{"formula": "Ga6PNSb4", "sg": "C222", "xc": "PBEsol", "energy of formation [eV per atom]": 0.0}